Computed values

Si$_{0.5}$Ge$_{0.5}$(100)-(2×1) with its dimer atoms each bearing one Cl, etch step (*Ge)2GeCl2 → the surface without it + GeCl2(g) (GeCl2 leaving; once the site has reacted with 1 Cl2), at a site where one Ge atom starts bonded to Cl at 2.14, Cl at 2.25, Ge at 2.43, Ge at 2.53 Å, 1.22 nm² cell / transition-state theory on r²SCAN+rVV10 (remark: this method missed its lab check on barriers; a lower path may exist; includes the strain of a crowded layer; one random arrangement of the alloy) / log10 of the first-order rate constant for the step from the initial state, in s⁻¹, at 25 °C: -0.6 / log10 of the first-order rate constant for the step from the initial state, in s⁻¹, at 250 °C: 5.6 / log10 of the first-order rate constant for the step from the initial state, in s⁻¹, at 600 °C: 8.9
gas-phase reaction WOBr4 → WBr4 + O / CCSD(T)//PBE0-D3(BJ) (remark: not checked against measurements) / bond dissociation enthalpy at 298 K: 573.5 kJ mol⁻¹
anatase TiO2, (100) film at -1% biaxial strain, space group Imma / DD-PBE0 on r²SCAN+rVV10 geometries (remark: not checked against measurements) / calculated band gap E$_g$: 3.48 eV
the gas-phase dissociative electron attachment e⁻ + VH4 → VH3 + H⁻ / B2GP-PLYP-D3(BJ)//ωB97X-D3(BJ) (remark: not checked against measurements) / 0 K thermochemical limit for the reaction: 1.11 eV
adsorbate-free W(110), surface W atom (bonded to H and 10 W, and to 2 C of the adsorbate; 0.1 Å above the adsorbate-free surface's top heavy atom) beside reacted EtI (split into C2H5 (on W) and I (on W)), areal coverage of 0.88 per square nanometer / r²SCAN ΔSCF on r²SCAN+rVV10 geometries (remark: its lab check passed, but had no case like this; other products may be lower) / BE(W 4f7/2) relative to the Fermi edge with single-line experimental calibration: 31.41 eV / W 4f7/2 BE shift from the substrate signal: 0.02 eV / initial-state contribution to the W 4f7/2 core-level shift relative to the substrate peak: 0.19 eV / ΔBE_final(W 4f7/2) vs. substrate peak: -0.17 eV
InGaZnO$_4$ (IGZO) (No. 10), complex formed by Li on the Zn site and Mg on the Zn site, Ga and Zn ordered in rows, charge -1, atom: Mg with 5 O at 1.96 to 2.15 Å, part of the defect / HSE06 ΔSCF on r²SCAN geometries (remark: such values missed their lab check, which had only other elements; the frozen core may make Mg's shifts 10 to 20% too large) / ΔE$_B$(Mg 2p) relative to Mg_Zn (q = 0): -0.47 eV
loss of H⁺ from the neutral complex [SnF$_3$(OH)(H$_2$O)$_2$] to give [SnF$_3$(OH)$_2$(H$_2$O)]⁻ in water / ωB97M-V/C-PCM//B3LYP-D4 with no outer waters and a literature proton hydration energy (remark: the same calculation in ωB97M-V/SMD missed its lab check) / acid dissociation constant (pKa) at 25 °C: -2.4
free-standing HfO$_2$ slab (parent phase: polar orthorhombic Pca21, orientation: (001), cation layers: 6), polar axis c, 1×2 cell, with 2 × (OH⁻ added on the positive face and H⁺ added on the negative face), doped with 1 Ta for Hf and 1 N for O per 52 Å² cell, dopants in the outermost cation layer at the polarization's positive face / PBEsol on r²SCAN+rVV10 geometries (remark: not checked against measurements; includes a lasting rearrangement of the host) / solution energy (taking up monoclinic TaON and giving off monoclinic HfO2): -0.591 eV per Ta